Compound	Method	Work of separation [J/m²]	Shortest distance across [Å]	Interface dipole [eV]
AgCoO₂(101̄0)/CuGaSe₂(101)	r2SCAN+rVV10	0.745	1.92	-0.544